DFT results

1. monoclinic MnTlCsCl4(10-1) in P21/m: r²SCAN+U+rVV10 surface energy 0.17 J/m²
2. monoclinic Ga2Pd2Mg7(221) in C2/m: r²SCAN surface energy 0.91 J/m²
3. rhombohedral Co8NbHf2Sc(0001) in R3m: r²SCAN surface energy 2.39 J/m²
4. L12 In3Yb(110): r²SCAN surface energy 0.90 J/m²
5. rhombohedral PdGeF6(01-12) in R-3: r²SCAN surface energy 0.42 J/m²
6. YRh2 in Fd-3m, (210) surface: r²SCAN surface energy 1.96 J/m²
7. monoclinic Pb2CrO5 (basic lead chromate) in C2/m, (11-1) surface, no spin: r²SCAN surface energy 0.32 J/m²
8. tetragonal WTi4N4(310) in I4/m: r²SCAN surface energy 1.82 J/m²
9. Fe5Co2 in R-3m, (0001) surface: r²SCAN surface energy 2.84 J/m²
10. tetragonal Y2SrO2(105) in I4/mmm: r²SCAN+rVV10 surface energy 0.80 J/m²
11. Ag5Al3 in C2/m, (201) surface: r²SCAN surface energy 0.87 J/m²
12. orthorhombic Ti3ON(010) in Imm2: r²SCAN surface energy 1.62 J/m²